OFR2 run on hexagonal molybdenum ruthenium silicide (MoRuSi) [P-6m2, hexagonal] finished: formation energy per atom = -0.32 eV per atom
PBEsol run on monoclinic Sr2FeNbO6 (strontium iron niobate) [C2/m, monoclinic], +1.2% [010] uniaxial strain (remark: not the ground state) finished: DOS within ~0.2 eV of EF = 0.163 states/eV per atom, spin polarization near the Fermi level = 10.83 %, maximum atom-resolved spin moment = 3.831 Bohr magnetons, E_strained − E_unstrained = 1.065 meV atom⁻¹, σ (uniaxial, tension positive) = 2.396 GPa
SevenNet-l3i5+D3(BJ) (machine-learned potential) run on Li2N2C2SO [Pm] finished: lowest optical-branch frequency at the BZ center (negative for an imaginary mode) = 81.10 cm^-1
PBEsol run on orthorhombic vanadium aluminum boride (V2AlB2) [Cmmm, orthorhombic] finished: DOS within ~0.2 eV of EF = 0.920 states/eV per atom, spin polarization near the Fermi level = 0.47 %, maximum atom-resolved spin moment = 0.408 Bohr magnetons
PBEsol run on triclinic NiCo3Ti2SiGe3 [P1, triclinic], -2% [100] uniaxial strain finished: V/N = 13.2 A^3/atom
PBEsol+D3(BJ) run on monoclinic Ga2Li2Se3Te [C2, monoclinic] finished: V/N = 23.6 A^3/atom
vdW-DF3-opt2 run on monoclinic C10H2F2O2S2 [C2/c, monoclinic] finished: electron effective mass m* = 4.56 m_e
PET-OMat-S (machine-learned potential) run on hexagonal intermetallic PtCo5 [P-62m, hexagonal] (remark: without LO-TO splitting) finished: highest optical phonon frequency at Γ = 250 cm^-1